Computed values

At the PET-OMat-S (machine-learned potential) level, TiCr2TeS5 (space group Cm) (remark: doubtful: it includes the strain energy of another functional's geometry) shows an enthalpy of mixing ΔH_mix from the C2/m end members TiCr2Te6 and TiCr2S6 of -38.05 meV per atom.